Calculated properties

Formula & System & Method & Remark & Result \\
\hline
bare Al(111) surface & band of the symmetric C-H stretch of CH3 bonded to N (one mode per cell) at the reacting site after the step SiMe3(NMe2) → SiMe3* + NMe2*, A_cell = 1.1 nm² & GGA-PBEsol & the product may have lower forms & mean length of the stretching bonds 1.113 Å \\
α-cristobalite SiO2(101) surface with 4.9 single silanol groups per nm² & band of the Si-O stretch of OH bonded to Si (mixed with the motion of the slab's own bonds; 2 modes per cell) at the reacting site before the step O-HfI3* + H → O-HfI2* + HI (earlier: HfI4 binds at O-H and loses I as HI), A_cell = 1.6 nm² & GGA-PBEsol & - & mean length of the stretching bonds 1.636 Å \\
a-InGaZnO4 terminated by OH at an areal density of 6.9 nm⁻² & band of the Ga-O stretch of OH bonded to Ga and In (one mode per cell) at the reacting site before the step O-GaMe2* + H2O → O-GaMe(OH)* + CH4 (earlier: GaMe3 binds at O-H and loses Me as CH4), A_cell = 1.2 nm² & r²SCAN+rVV10 & one small patch, and a learned potential made the glass & mean length of the stretching bonds 1.898 Å; Cartesian force constant between the bond's two atoms (along the bond) 10.0 eV/Å² \\
hydroxylated α-Al2O3(0001) surface with 15.3 bridging OH groups per nm² & band of the symmetric Ru-C stretch of CH bonded to two C and Ru (one mode per cell) at the reacting site after the step O-H* + RuCp2 → O-Ru(C5H5)* + CpH, A_cell = 1.4 nm² & rev-vdW-DF2 & the product may have lower forms & mean length of the stretching bonds 2.118 Å \\